Q: What does r²SCAN give for an interstitial Ti atom in ordered In$_{0.5}$Al$_{0.5}$P in P$\bar{4}$m2 (remark: the spin is unsure; a lower state may be missing)?
A: The local moment on the Ti atom (charge +2, in its PAW sphere) is 1.13 μB, the local moment on the Ti atom (charge +1, in its PAW sphere) is 1.82 μB and the local moment on the Ti atom (charge 0, in its PAW sphere) is 1.80 μB.